First-principles data

lithium barium orthosilicate (I-42m, tetragonal) by r2SCAN => conduction-band effective mass 0.52 m0
C22H12Se4 (P-1), on the lattice of C22H12S4 by HSE06+D3(BJ) => conduction-band effective mass 1.68 m0
ordered Sn0.5Si1.5O3 (R3, rhombohedral), on the lattice of SnGe3O6 by r²SCAN+rVV10 => conduction-band effective mass 1.56 m0
AsSeBr (P3m1) by LDA => conduction-band effective mass 0.38 m0
ordered MgS0.25Se0.5Te0.25 (C222, orthorhombic) by PBEsol => conduction-band effective mass 0.20 m0
C4H5NO4S (P-1, triclinic) by LDA => conduction-band effective mass 2.69 m0
SrInAlS4 (P4/nbm, tetragonal), on the lattice of SrGaAlS4 by HSE06 => conduction-band effective mass 0.31 m0
Sr2AuSbO6 (C2/m, monoclinic) by HSE06 => conduction-band effective mass 2.53 m0
Mg3TeSe2 (Immm, orthorhombic), +2% biaxial strain in the (010) plane, other dimensions held by GLLB-SC => conduction-band effective mass 0.31 m0
C2H8ClNOGe (P-1, triclinic), at 4.5 GPa by r²SCAN+D3(BJ) => conduction-band effective mass 1.22 m0
C3H20N4O10 (Fmm2, orthorhombic), at 3 GPa by HSE06+D3(BJ) => conduction-band effective mass 0.65 m0
C5H5ClIAs (P2_1/m, monoclinic) by r²SCAN+D3(BJ) (remark: doubtful) => conduction-band effective mass 1.67 m0
CuGa2PS2 (I-4m2, tetragonal), +3% uniaxial strain along [001] by AM05 => conduction-band effective mass 0.13 m0
Mg3ZnSe2Te2 (R3m) by PBEsol => conduction-band effective mass 0.14 m0
SrZnSi2O6 (R-3), on the lattice of SrZnC2O6 by PBEsol+D3 => conduction-band effective mass 0.40 m0
PbMgSnS3 (P3m1, trigonal) by r2SCAN => conduction-band effective mass 0.31 m0
15R-ZnS (R3m), +4.5% biaxial strain in the (0001) plane, other dimensions held by PBEsol => conduction-band effective mass 0.15 m0; vs lab value: unstrained ZnS (hexagonal (C6v)): electron mass 0.28 m_e (single crystal)
Pb2Y2ZnW2O12 (R-3, rhombohedral), +1% biaxial strain in the (0001) plane by r2SCAN => conduction-band effective mass 1.82 m0
C5H4N2O3Se2 (P-1) by optB88-vdW => conduction-band effective mass 2.91 m0
RbNiO6I (P312, trigonal) by TASK (remark: doubtful) => conduction-band effective mass 3.31 m0
calcium carbide (I4/mmm, tetragonal), +3% biaxial strain in the (001) plane by mBJ => conduction-band effective mass 0.51 m0
MgSiO3 post-perovskite (Cmcm), -1.2% uniaxial strain along [100] by PBEsol => conduction-band effective mass 0.38 m0
Sn2HfF8 (C2/m) by SCAN+rVV10 (remark: doubtful: it relaxed to a cell whose proportions differ from the given one's by over 8%) => conduction-band effective mass 0.90 m0
chalcopyrite-type CuPN2, +1.6% biaxial strain in the (100) plane by GLLB-SC => conduction-band effective mass 0.41 m0